First-principles data

| Compound | Symmetry | System | Theory | Remark | Result |
|---|---|---|---|---|---|
| CuCo | P-3m1 | - | EAM (force field) | - | lowest q = 0 optical phonon frequency ν$_{opt}$ (minus sign if imaginary) 59.09 cm^-1 |
| GePBr | P63mc | at 2 GPa | rev-vdW-DF2 | - | lowest q = 0 optical phonon frequency ν$_{opt}$ (minus sign if imaginary) -54.59 cm^-1 |
| COTe | R3m | +2% uniaxial strain along [11-20], other dimensions held | optB88-vdW | doubtful: the differences between the cells may be largely numerical noise or rounding | lowest q = 0 optical phonon frequency ν$_{opt}$ (minus sign if imaginary) 67.98 cm^-1 |
| ordered Ge$_{0.875}$Si$_{0.125}$ | P-4m2 | -1% uniaxial strain along [100] | r²SCAN | - | lowest q = 0 optical phonon frequency ν$_{opt}$ (minus sign if imaginary) 75.61 cm^-1 |
| triclinic tetrathiafulvalene (C$_6$H$_4$S$_4$) | - | at 4 GPa | PET-OMat-S+D3(BJ) (machine-learned potential) | - | lowest q = 0 optical phonon frequency ν$_{opt}$ (minus sign if imaginary) 18.07 cm^-1 |
| Tl2PbGe2Te4 | C2/m | - | SevenNet-0 (machine-learned potential) | - | lowest q = 0 optical phonon frequency ν$_{opt}$ (minus sign if imaginary) 21.00 cm^-1 |
| InB$_3$AsSb$_3$ | Amm2 | - | MACE-MPA-0 (machine-learned potential) | - | lowest q = 0 optical phonon frequency ν$_{opt}$ (minus sign if imaginary) 56.36 cm^-1 |
| 4H-GeC | P63mc | - | r2SCAN+D3(BJ)-ATM | - | lowest q = 0 optical phonon frequency ν$_{opt}$ (minus sign if imaginary) 122.5 cm^-1; direction-averaged optical dielectric constant 7.542; static refractive index n(0) averaged over directions 2.746; optical birefringence (extraordinary minus ordinary) 0.040 |
| PdGd$_4$O$_7$ | C2/m | - | SevenNet-0 (machine-learned potential) | - | lowest q = 0 optical phonon frequency ν$_{opt}$ (minus sign if imaginary) 41.03 cm^-1 |
| PtCoAl | P-62m | - | PBEsol | - | lowest q = 0 optical phonon frequency ν$_{opt}$ (minus sign if imaginary) 67.44 cm^-1 |
| Ni$_2$Ir$_5$Si$_2$Ge$_2$ | P3m1 | - | PET-OMat-S (machine-learned potential) | - | lowest q = 0 optical phonon frequency ν$_{opt}$ (minus sign if imaginary) 21.79 cm^-1 |
| Al$_4$RuCoRh$_2$ | R-3m | - | PBEsol | - | lowest q = 0 optical phonon frequency ν$_{opt}$ (minus sign if imaginary) 149.8 cm^-1 |
| Ir$_4$MnSc | F-43m | - | SevenNet-0 (machine-learned potential) | not the ground state | lowest q = 0 optical phonon frequency ν$_{opt}$ (minus sign if imaginary) 33.70 cm^-1 |
| Sn$_2$Zn$_2$Ag$_4$SOTe$_6$ | Cm | - | MACE-MPA-0 (machine-learned potential) | - | lowest q = 0 optical phonon frequency ν$_{opt}$ (minus sign if imaginary) 31.68 cm^-1 |
| BiInCs$_2$I$_6$ | R-3 | - | MACE-MPA-0 (machine-learned potential) | - | lowest q = 0 optical phonon frequency ν$_{opt}$ (minus sign if imaginary) 17.47 cm^-1 |
| Al$_4$GaBAs$_6$ | P3m1 | - | GFN1-xTB (tight binding) | - | lowest q = 0 optical phonon frequency ν$_{opt}$ (minus sign if imaginary) 32.12 cm^-1 |